First-principles data

La2GeMoO8 (I-4), ε_biax = +0.8% in the (001) plane by DFT-PBEsol → lowest optical phonon at the zone centre (negative if imaginary) 73.51 cm⁻¹, mean electronic relative permittivity 4.744, long-wavelength refractive index (mean over directions) 2.178, birefringence (extraordinary less ordinary index) -0.055
MgBe5S2Te4 (P3m1), under uniaxial strain of -1.5% in the [0001] direction by CHGNet 0.3.0+D3(BJ) (machine-learned potential) → lowest optical phonon at the zone centre (negative if imaginary) 14.38 cm⁻¹
YGaCO (P63mc) by DFT-PBEsol → lowest optical phonon at the zone centre (negative if imaginary) 82.64 cm⁻¹, mean electronic relative permittivity 7.854, long-wavelength refractive index (mean over directions) 2.803, birefringence (extraordinary less ordinary index) -0.352
wurtzite-derived Mg2SbN3 (Cmc21), -1.6% uniaxial strain along [001] by DFT-r2SCAN → lowest optical phonon at the zone centre (negative if imaginary) 142.3 cm⁻¹, mean lattice thermal conductivity at 300 K 41.18 W/(m K), mean lattice thermal conductivity at 300 K with a single isotope of each element 42.72 W/(m K)
HgZn5Te6 (C222) by DFT-r2SCAN → lowest optical phonon at the zone centre (negative if imaginary) 33.92 cm⁻¹, mean lattice thermal conductivity at 300 K 3.719 W/(m K), mean lattice thermal conductivity at 300 K with a single isotope of each element 3.781 W/(m K)
barium gallate (I41/a) by DFT-PBEsol → lowest optical phonon at the zone centre (negative if imaginary) -68.18 cm⁻¹, mean electronic relative permittivity 4.509, long-wavelength refractive index (mean over directions) 2.123, birefringence (extraordinary less ordinary index) 0.112
ZrCoNi4 (F-43m), external pressure of 2.5 GPa by PET-OMat-S (machine-learned potential) → lowest optical phonon at the zone centre (negative if imaginary) 90.97 cm⁻¹
ordered In0.4Al0.6As (I-4m2), external pressure of 3 GPa by DFT-r2SCAN → lowest optical phonon at the zone centre (negative if imaginary) 49.02 cm⁻¹
AgZnSbO4 (I-4) by MACE-MPA-0 (machine-learned potential) → lowest optical phonon at the zone centre (negative if imaginary) 50.86 cm⁻¹
A15 V3Ir (Pm-3n), +1.5% shear, axes [001] and [110] by DFT-PBEsol → lowest optical phonon at the zone centre (negative if imaginary) 135.1 cm⁻¹
GeSi8C (R3m), on the lattice of SnSi8C by DFT-PBEsol → lowest optical phonon at the zone centre (negative if imaginary) 71.52 cm⁻¹
HfTi2AlB (P4/mmm) by DFT-HSE06 → lowest optical phonon at the zone centre (negative if imaginary) 168.0 cm⁻¹
PtAl7 (C2/m) by DFT-PBEsol → lowest optical phonon at the zone centre (negative if imaginary) 66.30 cm⁻¹, electron-phonon coupling constant λ 0.458, electrons' mean free path at 300 K 9.511 nm
beta-gallium monosulfide, +2.25% shear, axes [1-100] and [11-20] by rVV10 → lowest optical phonon at the zone centre (negative if imaginary) 23.62 cm⁻¹
V5Pb (Cmmm) by HSE12s → lowest optical phonon at the zone centre (negative if imaginary) 129.7 cm⁻¹
ordered Mg0.75Cd0.25O (P-6m2) by SevenNet-l3i5 (machine-learned potential) → lowest optical phonon at the zone centre (negative if imaginary) 110.8 cm⁻¹
ZrCu2Ge2 (I4/mmm) by DFT-PBEsol → lowest optical phonon at the zone centre (negative if imaginary) 84.68 cm⁻¹
SrMgPd2Zn2 (P-3m1) by PET-OMat-S (machine-learned potential) → lowest optical phonon at the zone centre (negative if imaginary) 60.45 cm⁻¹
arsenic(III) fluoride (Pna21), external pressure of 3 GPa by PET-MAD-S 1.6+D3(BJ) (machine-learned potential) → lowest optical phonon at the zone centre (negative if imaginary) 18.14 cm⁻¹
Ba2Au2Sn (Immm), ε_biax = -3% in the (100) plane by DFT-PBEsol → lowest optical phonon at the zone centre (negative if imaginary) 54.57 cm⁻¹
Sc3Zn2Ga (P-3m1) by DFT-PBEsol → lowest optical phonon at the zone centre (negative if imaginary) 100.7 cm⁻¹, resistivity from phonons at 300 K (in the basal plane) 29.42 μΩ cm, resistivity from phonons at 300 K (along c) 30.74 μΩ cm, electron-phonon coupling constant λ 0.253, electrons' mean free path at 300 K 4.999 nm
scandium monotelluride (P63/mmc) by WC → lowest optical phonon at the zone centre (negative if imaginary) 78.87 cm⁻¹
Y2NiGe (Amm2) by PET-OMat-S (machine-learned potential) → lowest optical phonon at the zone centre (negative if imaginary) 113.8 cm⁻¹
SbInF6 (R-3) by DFT-r2SCAN → lowest optical phonon at the zone centre (negative if imaginary) 86.54 cm⁻¹
Ga3Al4N7 (R3m) by DFT-PBEsol → lowest optical phonon at the zone centre (negative if imaginary) 74.48 cm⁻¹, mean electronic relative permittivity 5.138, mean lattice thermal conductivity at 300 K 106.7 W/(m K), lattice thermal conductivity across the c axis at 300 K 132.8 W/(m K), lattice thermal conductivity along the c axis at 300 K 54.31 W/(m K), mean lattice thermal conductivity at 300 K with a single isotope of each element 114.1 W/(m K)
CuAgSn8 (C222) by DFT-r2SCAN → lowest optical phonon at the zone centre (negative if imaginary) 33.70 cm⁻¹
K2Pd3Se4 (Fmmm) by r2SCAN+D3(BJ) → lowest optical phonon at the zone centre (negative if imaginary) 73.73 cm⁻¹
TaPt2Ni (I-4m2) by DFT-HSE06 → lowest optical phonon at the zone centre (negative if imaginary) 117.2 cm⁻¹
Ba2TlTaO6 (Fm-3m), -1.6% uniaxial strain along [001] by DFT-r2SCAN → lowest optical phonon at the zone centre (negative if imaginary) -95.90 cm⁻¹
KBC (P63/mmc) by PET-OMAD-S (machine-learned potential) → lowest optical phonon at the zone centre (negative if imaginary) 124.9 cm⁻¹
NSe (C2/c) by HSE06+D3(BJ) → lowest optical phonon at the zone centre (negative if imaginary) 43.61 cm⁻¹
Sn4SSe2Te (C2/m), in the Pb4SSe2Te lattice by DFT-PBEsol → lowest optical phonon at the zone centre (negative if imaginary) -75.07 cm⁻¹